1. freestanding (101)-oriented tetragonal ZrO2 (P42/nmc) thin film with a thickness of 6 cation layers, indexed on a 3.6 × 3.6 × 5.2 Å cell, 1×2 cell, bare, 2 La for Zr and 1 O vacancy per 91 Å² cell, dopants in the middle layers: r2SCAN+rVV10 (remark: not checked against measurements; the doped film is only metastable) average bond-vector distortion on doping, cation layer 1 from the surface, two-face average 0.12 angstrom, average bond-vector distortion on doping, cation layer 2 from the surface, two-face average 0.13 angstrom, average bond-vector distortion on doping, cation layer 3 from the surface, two-face average 0.23 angstrom
2. freestanding (001)-oriented monoclinic ZrO2 (P21/c) thin film with a thickness of 6 cation layers, 2×1 cell, bare, 2 Nd_Zr + 1 V_O per 54 Å² cell, dopants in the second cation layer: r2SCAN+rVV10 (remark: not checked against measurements; includes a lasting rearrangement of the host) mean change on doping in the bond vectors of cation layer 1, counted from the face near the dopants 0.74 angstrom, mean change on doping in the bond vectors of cation layer 2, counted from the face near the dopants 0.49 angstrom, mean change on doping in the bond vectors of cation layer 3, counted from the face near the dopants 0.11 angstrom, mean change on doping in the bond vectors of cation layer 4, counted from the face near the dopants 0.04 angstrom, mean change on doping in the bond vectors of cation layer 5, counted from the face near the dopants 0.01 angstrom, mean change on doping in the bond vectors of cation layer 6, counted from the face near the dopants 0.01 angstrom
3. free-standing wurtzite (P6_3mc) AlN(10-10) slab with 6 cation layers, 1 Ga_Al in a bare 3×2 cell of 92 Å², dopants in the first cation layer: r2SCAN+rVV10 (remark: not checked against measurements) mean change on doping in the bond vectors of cation layer 1, counted from the face near the dopants 0.02 angstrom, mean change on doping in the bond vectors of cation layer 2, counted from the face near the dopants 0.00 angstrom, mean change on doping in the bond vectors of cation layer 3, counted from the face near the dopants 0.00 angstrom, mean change on doping in the bond vectors of cation layer 4, counted from the face near the dopants 0.00 angstrom, mean change on doping in the bond vectors of cation layer 5, counted from the face near the dopants 0.00 angstrom, mean change on doping in the bond vectors of cation layer 6, counted from the face near the dopants 0.00 angstrom
4. freestanding (001)-oriented monoclinic Hf0.5Zr0.5O2 (P21/c) thin film with a thickness of 6 cation layers, Hf and Zr in alternate planes, 2×1 cell, bare, doped with 2 Y for Hf and 1 O vacancy per 53 Å² cell, dopants in the middle layers: r2SCAN+rVV10 (remark: not checked against measurements) mean doping-induced bond-vector change in cation layer 1 from the face with the higher pre-doping vacuum level 0.23 angstrom, mean doping-induced bond-vector change in cation layer 2 from the face with the higher pre-doping vacuum level 0.30 angstrom, mean doping-induced bond-vector change in cation layer 3 from the face with the higher pre-doping vacuum level 0.46 angstrom, mean doping-induced bond-vector change in cation layer 4 from the face with the higher pre-doping vacuum level 0.25 angstrom, mean doping-induced bond-vector change in cation layer 5 from the face with the higher pre-doping vacuum level 0.08 angstrom, mean doping-induced bond-vector change in cation layer 6 from the face with the higher pre-doping vacuum level 0.04 angstrom
5. free-standing (001) slab of polar orthorhombic (Pca21) Hf0.5Zr0.5O2 with 6 cation layers, c as polar axis, alternating Hf and Zr planes, 1×2 cell, positive face terminated by 2 OH⁻ and negative face by 2 H⁺, 1 Mg for Hf with 1 O vacancy per cell of 53 Å², dopants in the outermost cation layer on the negative side: r2SCAN+rVV10 (remark: not checked against measurements; includes a lasting rearrangement of the host) layer-resolved mean bond-vector change on doping, cation layer 1 from the positive polar surface 0.01 angstrom, layer-resolved mean bond-vector change on doping, cation layer 2 from the positive polar surface 0.01 angstrom, layer-resolved mean bond-vector change on doping, cation layer 3 from the positive polar surface 0.02 angstrom, layer-resolved mean bond-vector change on doping, cation layer 4 from the positive polar surface 0.06 angstrom, layer-resolved mean bond-vector change on doping, cation layer 5 from the positive polar surface 0.19 angstrom, layer-resolved mean bond-vector change on doping, cation layer 6 from the positive polar surface 0.78 angstrom
6. a free-standing (101) film of 6 cation layers cut from tetragonal (P42/nmc) HfO2, indexed on a 3.6 × 3.6 × 5.2 Å cell, with 2 H2O taken up on each face, doped with 1 Si for Hf per 45 Å² cell, dopants in the outermost cation layer at the face with the lower vacuum level before doping: r2SCAN+rVV10 (remark: not checked against measurements; includes the doped film's leaving its phase; sensitive to the arrangement of H) mean doping-induced bond-vector change in cation layer 1 from the face with the higher pre-doping vacuum level 0.08 angstrom, mean doping-induced bond-vector change in cation layer 2 from the face with the higher pre-doping vacuum level 0.19 angstrom, mean doping-induced bond-vector change in cation layer 3 from the face with the higher pre-doping vacuum level 0.36 angstrom, mean doping-induced bond-vector change in cation layer 4 from the face with the higher pre-doping vacuum level 0.46 angstrom, mean doping-induced bond-vector change in cation layer 5 from the face with the higher pre-doping vacuum level 0.51 angstrom, mean doping-induced bond-vector change in cation layer 6 from the face with the higher pre-doping vacuum level 0.71 angstrom
7. free-standing (010) slab of polar orthorhombic (Pca21) ZrO2 with 6 cation layers, polar axis c, 2×1 cell, bare, doped with 2 N for O and 1 O vacancy per 54 Å² cell, dopants in the middle layers: r2SCAN+rVV10 (remark: not checked against measurements) average bond-vector distortion on doping, cation layer 1 from the surface, two-face average 0.17 angstrom, average bond-vector distortion on doping, cation layer 2 from the surface, two-face average 0.41 angstrom, average bond-vector distortion on doping, cation layer 3 from the surface, two-face average 0.27 angstrom
8. a free-standing (100) film of 6 cation layers cut from polar orthorhombic (Pca21) ZrO2, polar axis c, 1×2 cell, bare, doped with 2 Dy for Zr and 1 O vacancy per 51 Å² cell, dopants in the second cation layer: r2SCAN+rVV10 (remark: not checked against measurements; the doped film is only metastable) mean change on doping in the bond vectors of cation layer 1, counted from the face near the dopants 0.42 angstrom, mean change on doping in the bond vectors of cation layer 2, counted from the face near the dopants 0.34 angstrom, mean change on doping in the bond vectors of cation layer 3, counted from the face near the dopants 0.12 angstrom, mean change on doping in the bond vectors of cation layer 4, counted from the face near the dopants 0.04 angstrom, mean change on doping in the bond vectors of cation layer 5, counted from the face near the dopants 0.02 angstrom, mean change on doping in the bond vectors of cation layer 6, counted from the face near the dopants 0.01 angstrom
9. free-standing (100) slab of polar orthorhombic (Pca21) HfO2 with 6 cation layers, clean 1×2 slab, polar direction c, 1 V_O and 2 substitutional Y on Hf sites per 51 Å² cell, dopants in cation layer 2 (surface = 1): r2SCAN+rVV10 (remark: not checked against measurements) mean change on doping in the bond vectors of cation layer 1, counted from the face near the dopants 0.41 angstrom, mean change on doping in the bond vectors of cation layer 2, counted from the face near the dopants 0.33 angstrom, mean change on doping in the bond vectors of cation layer 3, counted from the face near the dopants 0.11 angstrom, mean change on doping in the bond vectors of cation layer 4, counted from the face near the dopants 0.03 angstrom, mean change on doping in the bond vectors of cation layer 5, counted from the face near the dopants 0.01 angstrom, mean change on doping in the bond vectors of cation layer 6, counted from the face near the dopants 0.00 angstrom
10. free-standing (111) slab of polar orthorhombic (Pca21) Hf0.5Zr0.5O2 with 6 cation layers, polar axis c, Hf and Zr in alternate planes, with 1 × (OH⁻ added on the positive face and H⁺ added on the negative face), doped with 2 Gd for Hf and 1 O vacancy per 45 Å² cell, dopants in the outermost cation layer at the polarization's positive face: r2SCAN+rVV10 (remark: not checked against measurements; includes a lasting rearrangement of the host) layer-resolved mean bond-vector change on doping, cation layer 1 from the positive polar surface 0.53 angstrom, layer-resolved mean bond-vector change on doping, cation layer 2 from the positive polar surface 0.11 angstrom, layer-resolved mean bond-vector change on doping, cation layer 3 from the positive polar surface 0.03 angstrom, layer-resolved mean bond-vector change on doping, cation layer 4 from the positive polar surface 0.01 angstrom, layer-resolved mean bond-vector change on doping, cation layer 5 from the positive polar surface 0.00 angstrom, layer-resolved mean bond-vector change on doping, cation layer 6 from the positive polar surface 0.00 angstrom
11. freestanding (-111)-oriented monoclinic ZrO2 (P21/c) thin film with a thickness of 6 cation layers, 1 substitutional Mg (Zr site, central layers) and 1 V_O per 44 Å² supercell, clean slab: r2SCAN+rVV10 (remark: not checked against measurements) average bond-vector distortion on doping, cation layer 1 from the surface, two-face average 0.06 angstrom, average bond-vector distortion on doping, cation layer 2 from the surface, two-face average 0.09 angstrom, average bond-vector distortion on doping, cation layer 3 from the surface, two-face average 0.24 angstrom
12. freestanding (-111)-oriented monoclinic ZrO2 (P21/c) thin film with a thickness of 6 cation layers, clean film with 1 Ba on the Zr sublattice and 1 O vacancy per cell (A = 44 Å²), Ba in the second-outermost cation layer: r2SCAN+rVV10 (remark: not checked against measurements) mean change on doping in the bond vectors of cation layer 1, counted from the face near the dopants 0.21 angstrom, mean change on doping in the bond vectors of cation layer 2, counted from the face near the dopants 0.64 angstrom, mean change on doping in the bond vectors of cation layer 3, counted from the face near the dopants 0.13 angstrom, mean change on doping in the bond vectors of cation layer 4, counted from the face near the dopants 0.03 angstrom, mean change on doping in the bond vectors of cation layer 5, counted from the face near the dopants 0.02 angstrom, mean change on doping in the bond vectors of cation layer 6, counted from the face near the dopants 0.01 angstrom
13. a free-standing (-111) film of 6 cation layers cut from monoclinic (P21/c) ZrO2, bare, doped with 1 Ce for Zr per 44 Å² cell, dopants in the middle layers: r2SCAN+rVV10 (remark: not checked against measurements) average bond-vector distortion on doping, cation layer 1 from the surface, two-face average 0.01 angstrom, average bond-vector distortion on doping, cation layer 2 from the surface, two-face average 0.02 angstrom, average bond-vector distortion on doping, cation layer 3 from the surface, two-face average 0.07 angstrom
14. freestanding (111)-oriented monoclinic Hf0.5Zr0.5O2 (P21/c) thin film with a thickness of 6 cation layers, Hf and Zr in alternate planes, bare, doped with 1 Si for Hf per 49 Å² cell, dopants in the outermost cation layer: r2SCAN+rVV10 (remark: not checked against measurements; includes a lasting rearrangement of the host) mean change on doping in the bond vectors of cation layer 1, counted from the face near the dopants 0.60 angstrom, mean change on doping in the bond vectors of cation layer 2, counted from the face near the dopants 0.14 angstrom, mean change on doping in the bond vectors of cation layer 3, counted from the face near the dopants 0.05 angstrom, mean change on doping in the bond vectors of cation layer 4, counted from the face near the dopants 0.02 angstrom, mean change on doping in the bond vectors of cation layer 5, counted from the face near the dopants 0.01 angstrom, mean change on doping in the bond vectors of cation layer 6, counted from the face near the dopants 0.00 angstrom
15. a free-standing (101) film of 6 cation layers cut from tetragonal (P42/nmc) ZrO2, indexed on a 3.6 × 3.6 × 5.2 Å cell, with 2 H2O taken up on each face, doped with 2 Al for Zr and 1 O vacancy per 45 Å² cell, dopants in the outermost cation layer: r2SCAN+rVV10 (remark: not checked against measurements; includes a lasting rearrangement of the host) mean change on doping in the bond vectors of cation layer 1, counted from the face near the dopants 0.87 angstrom, mean change on doping in the bond vectors of cation layer 2, counted from the face near the dopants 0.22 angstrom, mean change on doping in the bond vectors of cation layer 3, counted from the face near the dopants 0.06 angstrom, mean change on doping in the bond vectors of cation layer 4, counted from the face near the dopants 0.02 angstrom, mean change on doping in the bond vectors of cation layer 5, counted from the face near the dopants 0.01 angstrom, mean change on doping in the bond vectors of cation layer 6, counted from the face near the dopants 0.01 angstrom
16. a free-standing (101) film of 6 cation layers cut from anatase (I41/amd) TiO2, 2×1 cell, bare, doped with 1 Si for Ti per 39 Å² cell, dopants in the middle layers: r2SCAN+rVV10 (remark: not checked against measurements) average bond-vector distortion on doping, cation layer 1 from the surface, two-face average 0.01 angstrom, average bond-vector distortion on doping, cation layer 2 from the surface, two-face average 0.04 angstrom, average bond-vector distortion on doping, cation layer 3 from the surface, two-face average 0.08 angstrom
17. a free-standing (0001) film of 6 cation layers cut from hexagonal (P-3m1) La2O3, indexed on a 3.9 × 3.9 × 6.1 Å cell, 2×2 cell, bare, doped with 1 Lu for La per 53 Å² cell, dopants in the outermost cation layer: r2SCAN+rVV10 (remark: not checked against measurements) mean change on doping in the bond vectors of cation layer 1, counted from the face near the dopants 0.26 angstrom, mean change on doping in the bond vectors of cation layer 2, counted from the face near the dopants 0.18 angstrom, mean change on doping in the bond vectors of cation layer 3, counted from the face near the dopants 0.06 angstrom, mean change on doping in the bond vectors of cation layer 4, counted from the face near the dopants 0.04 angstrom, mean change on doping in the bond vectors of cation layer 5, counted from the face near the dopants 0.02 angstrom, mean change on doping in the bond vectors of cation layer 6, counted from the face near the dopants 0.03 angstrom
18. freestanding (101)-oriented tetragonal HfO2 (P42/nmc) thin film with a thickness of 6 cation layers, indexed on a 3.6 × 3.6 × 5.2 Å cell, bare, doped with 1 Nb for Hf and 1 N for O per 45 Å² cell, dopants in the middle layers: r2SCAN+rVV10 (remark: not checked against measurements; the doped film is only metastable) average bond-vector distortion on doping, cation layer 1 from the surface, two-face average 0.04 angstrom, average bond-vector distortion on doping, cation layer 2 from the surface, two-face average 0.07 angstrom, average bond-vector distortion on doping, cation layer 3 from the surface, two-face average 0.12 angstrom
19. free-standing (010) slab of polar orthorhombic (Pca21) Hf0.5Zr0.5O2 with 6 cation layers, polar axis c, Hf and Zr in alternate planes, 2×1 cell, bare, doped with 2 La for Hf and 1 O vacancy per 53 Å² cell, dopants in the outermost cation layer: r2SCAN+rVV10 (remark: not checked against measurements; includes a lasting rearrangement of the host) mean change on doping in the bond vectors of cation layer 1, counted from the face near the dopants 1.03 angstrom, mean change on doping in the bond vectors of cation layer 2, counted from the face near the dopants 0.52 angstrom, mean change on doping in the bond vectors of cation layer 3, counted from the face near the dopants 0.15 angstrom, mean change on doping in the bond vectors of cation layer 4, counted from the face near the dopants 0.03 angstrom, mean change on doping in the bond vectors of cation layer 5, counted from the face near the dopants 0.01 angstrom, mean change on doping in the bond vectors of cation layer 6, counted from the face near the dopants 0.00 angstrom
20. free-standing (100) slab of polar orthorhombic (Pca21) HfO2 with 6 cation layers, clean 1×2 slab, polar direction c, 1 V_O and 2 substitutional La on Hf sites per 51 Å² cell, dopants in cation layer 2 (surface = 1): r2SCAN+rVV10 (remark: not checked against measurements; includes a move of the O vacancy to the surface) mean change on doping in the bond vectors of cation layer 1, counted from the face near the dopants 0.90 angstrom, mean change on doping in the bond vectors of cation layer 2, counted from the face near the dopants 0.68 angstrom, mean change on doping in the bond vectors of cation layer 3, counted from the face near the dopants 0.43 angstrom, mean change on doping in the bond vectors of cation layer 4, counted from the face near the dopants 0.13 angstrom, mean change on doping in the bond vectors of cation layer 5, counted from the face near the dopants 0.05 angstrom, mean change on doping in the bond vectors of cation layer 6, counted from the face near the dopants 0.03 angstrom
21. a free-standing (0001) film of 7 cation layers cut from wurtzite (P63mc) AlN, 2×2 cell, with 3 × (OH⁻ added on the positive face and H⁺ added on the negative face), doped with 1 Sc for Al per 33 Å² cell, dopants in the outermost cation layer at the polarization's positive face: r2SCAN+rVV10 (remark: not checked against measurements; includes a lasting rearrangement of the host) layer-resolved mean bond-vector change on doping, cation layer 1 from the positive polar surface 0.62 angstrom, layer-resolved mean bond-vector change on doping, cation layer 2 from the positive polar surface 0.14 angstrom, layer-resolved mean bond-vector change on doping, cation layer 3 from the positive polar surface 0.04 angstrom, layer-resolved mean bond-vector change on doping, cation layer 4 from the positive polar surface 0.01 angstrom, layer-resolved mean bond-vector change on doping, cation layer 5 from the positive polar surface 0.00 angstrom, layer-resolved mean bond-vector change on doping, cation layer 6 from the positive polar surface 0.00 angstrom